First-principles data

| formula | case | theory | remark | result |
|---|---|---|---|---|
| amorphous In-Ga-Zn-O (In:Ga:Zn = 1:4:1) | O atom (bonded to 1 In and 2 Ga; 3.61 Å from the defect) at an O vacancy holding one H (charge +1; as H on metal; the missing O was bonded to 1 In and 2 Ga; nearest metals Ga at 2.0 Å, In at 2.1 Å, Ga at 2.2 Å, Ga at 3.1 Å and In at 3.6 Å) | HSE06 on r2SCAN geometries | such values missed their lab check; a learned potential made the glass | electric quadrupole coupling constant C_Q of the O-17 nucleus 4.79 MHz |
| amorphous In-Ga oxide (In:Ga = 2:1) | O atom (bonded to 3 In and 1 Ga at 1.96 to 2.34 Å), defect-free, quenched sample 8 | LAK on r2SCAN geometries | such values missed their lab check; a learned potential made the glass | electric quadrupole coupling constant C_Q of the O-17 nucleus 2.80 MHz |
| amorphous In-Ga-Zn oxide (In:Ga:Zn = 3:1:1) | O atom (bonded to 3 In and 1 Zn; 2.63 Å from the defect) at an O vacancy holding two H (charge +2; as one H on metal and a hydroxyl; the missing O was bonded to 4 In; nearest metals In at 2.1 Å, In at 2.5 Å, In at 2.6 Å, In at 3.1 Å and In at 3.7 Å) | LAK on r2SCAN geometries | such values missed their lab check; a learned potential made the glass | electric quadrupole coupling constant C_Q of the O-17 nucleus 2.30 MHz |
| amorphous In-Ga-Zn-O (In:Ga:Zn = 1:2:1) | O atom (bonded to 1 In and 3 Zn; 2.29 Å from the defect) at an O vacancy holding two H (charge +2; as one H on metal and a hydroxyl; the missing O was bonded to 2 Ga and 1 Zn; nearest metals Ga at 1.6 Å, Zn at 2.7 Å, Ga at 2.8 Å, Ga at 2.8 Å and Ga at 3.1 Å) | LAK on r2SCAN geometries | such values missed their lab check; a learned potential made the glass | electric quadrupole coupling constant C_Q of the O-17 nucleus -2.50 MHz |
| amorphous In-Ga-Zn-O (In:Ga:Zn = 4:1:1) | O atom (bonded to 2 In and 1 Ga; 3.35 Å from the defect) at an O vacancy (charge 0; the missing O was bonded to 4 In; nearest metals In at 1.6 Å, In at 1.9 Å, In at 2.0 Å, In at 2.7 Å and In at 3.6 Å) | r²SCAN | such values missed their lab check; a learned potential made the glass | electric quadrupole coupling constant C_Q of the O-17 nucleus 5.82 MHz; electric-field-gradient (EFG) asymmetry η 0.13 |
| amorphous In-Ga-Zn-O (In:Ga:Zn = 2:3:1) | O atom (neighbours Ga at 1.95 Å (which has 5 O), In at 2.09 Å (4 O), In at 2.32 Å (5 O), In at 2.39 Å (6 O); 2.66 Å from the defect) at an O vacancy holding one H (charge +1; as H on metal; the missing O was bonded to 2 In and 2 Ga; nearest metals Ga at 1.9 Å, Ga at 2.2 Å, In at 2.4 Å, In at 2.4 Å and Zn at 3.5 Å) | HSE06 on r2SCAN geometries | such values missed their lab check; a learned potential made the glass | electric quadrupole coupling constant C_Q of the O-17 nucleus -1.73 MHz; electric-field-gradient (EFG) asymmetry η 0.64 |
| amorphous In-Ga-O with In:Ga = 1:5 | O atom (bonded to 1 In and 2 Ga; 2.91 Å from the defect) at an O vacancy (charge +2; the missing O was bonded to 1 In and 2 Ga; nearest metals Ga at 2.1 Å, In at 2.3 Å, Ga at 3.1 Å, Ga at 3.5 Å and In at 3.6 Å) | HSE06 on r2SCAN geometries | such values missed their lab check; a learned potential made the glass | electric quadrupole coupling constant C_Q of the O-17 nucleus 4.62 MHz |
| amorphous Ga-Zn-O with Ga:Zn = 2:1 | O atom (bonded to 3 Ga and 1 Zn; 2.76 Å from the defect) at interstitial H (charge +1; as a hydroxyl; nearest metals Ga at 2.4 Å, Ga at 2.5 Å, Zn at 2.5 Å, Ga at 2.6 Å and Ga at 3.4 Å) | HSE06 on r2SCAN geometries | such values missed their lab check; a learned potential made the glass; includes a lasting rearrangement of the glass | electric quadrupole coupling constant C_Q of the O-17 nucleus -2.08 MHz |
| amorphous In-Zn oxide (In:Zn = 1:3) | O atom (bonded to 1 In and 4 Zn at 1.96 to 2.52 Å), defect-free, quenched sample 5 | LAK on r2SCAN geometries | such values missed their lab check; a learned potential made the glass | electric quadrupole coupling constant C_Q of the O-17 nucleus -0.89 MHz |
| amorphous In-Ga-Zn-O (In:Ga:Zn = 5:1:6) | O atom (neighbours Zn at 1.94 Å (which has 4 O), Zn at 1.94 Å (4 O), In at 2.14 Å (6 O); 3.61 Å from the defect) at an O vacancy (charge 0; the missing O was bonded to 1 In and 3 Zn; nearest metals In at 1.8 Å, Zn at 1.9 Å, Zn at 2.1 Å, Zn at 2.7 Å and Zn at 3.7 Å) | HSE06 on r2SCAN geometries | such values missed their lab check; a learned potential made the glass | electric quadrupole coupling constant C_Q of the O-17 nucleus 4.15 MHz; electric-field-gradient (EFG) asymmetry η 0.48 |
| amorphous Ga-Zn-O with Ga:Zn = 1:1 | O atom (bonded to 1 Ga and 2 Zn; 3.10 Å from the defect) at an O vacancy (charge +2; the missing O was bonded to 1 Ga and 2 Zn; nearest metals Zn at 1.9 Å, Ga at 2.4 Å, Zn at 2.4 Å, Ga at 2.7 Å and Zn at 2.8 Å) | LAK on r2SCAN geometries | such values missed their lab check; a learned potential made the glass; the sign means little, as η is near 1 | electric quadrupole coupling constant C_Q of the O-17 nucleus 3.07 MHz |
| amorphous In-Zn-O with In:Zn = 2:1 | O atom (bonded to 4 In at 2.08 to 2.40 Å), no defects, quench #3 | LAK on r2SCAN geometries | such values missed their lab check; a learned potential made the glass | electric quadrupole coupling constant C_Q of the O-17 nucleus 1.98 MHz |